First-principles data

| formula | symmetry | functional | result |
|---|---|---|---|
| Pt<sub>7</sub>ZrGe<sub>2</sub> | I4/mmm | r²SCAN | abs(C<sub>Q</sub>) for Ge 2.41 MHz; highest nuclear quadrupole resonance frequency of germanium 0.402 MHz |
| NaBiMnCl6 | P-31c | r²SCAN+U+rVV10 | abs(C<sub>Q</sub>) for Bi 45.1 MHz; highest nuclear quadrupole resonance frequency of bismuth 7.52 MHz; principal component of the electric field gradient at the manganese site 0.05 ×10²¹ V/m²; EFG asymmetry parameter η at the Mn site 0.00; abs(C<sub>Q</sub>) for Mn 0.402 MHz; highest nuclear quadrupole resonance frequency of manganese 0.121 MHz |